Computed values

palladium gallium antimonide Pd9Ga2Sb (space group P4/mmm); DFT-r2SCAN; Vzz at the Ga nucleus 0.01 ×10²¹ V/m²; Vzz at the Sb nucleus 2.52 ×10²¹ V/m²; quadrupole asymmetry parameter for antimony 0.00; size of the Sb NMR quadrupolar coupling CQ 33.0 MHz; highest pure quadrupole resonance frequency of antimony 9.91 MHz
C18H14ClNO3 (space group P21); r²SCAN+rVV10; electron effective mass mn* (density of states) 16 m_0; conduction-band effective DOS at 300 K 1.6e+21 per cm³; gap to the next-higher conduction band 0.00 eV; effective mass of holes 6.1 m_0; mdh* 5.1 m_0; effective DOS Nv (T = 300 K) 2.9e+20 per cm³
manganese cobalt aluminum boride Mn2CoAl2B2 (space group Cmmm); DFT-r2SCAN; volume dependence of the magnetic moment, ∂ln m/∂ln V 2.39; bulk modulus of elasticity 145 GPa
Ir2In2Ga intermetallic (space group Immm); DFT-r2SCAN; density of states at the Fermi level with spin-orbit coupling 0.35 per eV per atom
CaSiAs2 (space group I-42d); r²SCAN shifted to the HSE06 gap; long-wavelength index of refraction 3.06; optical dielectric constant 9.37; refractive index at 589 nm 3.52; birefringence in the long-wavelength limit 0.197; birefringence Δn at 589 nm 0.160; energy at which direct absorption first reaches 1 per micrometre 2.37 eV
silver manganese telluride AgMnTe2 (space group P1); r²SCAN+rVV10; modulus of the Mn atomic spin moment with SO coupling 3.93 μ_B
SrGeN2 (space group Pbca); DFT-r2SCAN; electron effective mass mn* (density of states) 0.31 m_0; conduction-band effective DOS at 300 K 4.3e+18 per cm³; gap to the next-higher conduction band 0.49 eV; effective mass of holes 2.4 m_0; mdh* 2.3 m_0; effective DOS Nv (T = 300 K) 8.8e+19 per cm³
Mg3MnTa3N8 (space group R-3m); DFT-r2SCAN; enthalpy of formation -1.1 eV atom⁻¹